First-principles data

Within LDA, CaCl₄ (calcium chloride) (P1̄) (in the SrCl₄ lattice) is found to have a calculated bandgap of 2.5 eV.